{"compound": "cubic VPbO3", "space_group": "#221", "system": "antiferromagnetic order between adjacent (110) planes", "method": "r2SCAN", "density of states N(E) averaged over approximately EF ± 0.4 eV [states/eV per atom]": 0.401, "maximum site-projected spin moment [μB]": 0.652}